Calculated properties

formula, system, theory, remark, shift of the vacuum level from the unmodified surface (against the potential deep in the slab) [eV]
"mixed H/Br-terminated Ge(110), made from the one-H-per-top-Ge-atom surface by replacing 8.8 H per nm² with Br", 1.36 nm² supercell, r²SCAN+rVV10, "a rebuilt layer, which a real surface needn't reach; this method missed its lab check on level shifts", 1.44
"m-WO₃(001), initially bare, θ(HF) = 2.8 nm⁻²", 1.08 nm² supercell, RPBE//r²SCAN+rVV10, -, 0.12
"hydroxylated tetragonal SrTiO₃(001) (SrO termination, reconstructed) with Sr-Sr bridging OH and lattice OH, after adsorbing 1.7 HF per nm²", 1.21 nm² supercell, RPBE//r²SCAN+rVV10, -, 0.71
previously bare (111) facet of bixbyite-phase Y₂O₃ on which O atoms at an areal density of 6.2 nm⁻² have each been replaced with 2 Br, 1.94 nm² supercell, HSE06//r²SCAN+rVV10, "a rebuilt layer, which a real surface needn't reach", 2.48
"diamond(111), with one H on each top C atom, after adsorbing 4.6 H per nm²", 0.88 nm² supercell, r²SCAN+rVV10, "a rebuilt layer, which a real surface needn't reach; this method missed its lab check on level shifts", 0.02